With r²SCAN, we obtain for the Σ9 (114)[1-10] symmetric tilt grain boundary in bcc W (pulled along its normal at 0 K with the lateral lattice held, 34-site bicrystal 4.5 Å across at its narrowest with boundaries 13 Å apart, 450 eV cutoff, strain counted from the clean bicrystal's length) a distance between the W-W neighbours that the load stretches most (at 0% strain) of 3.18 Å and a radius of the largest void, to the nearest nucleus (at 0% strain) of 2.2 Å.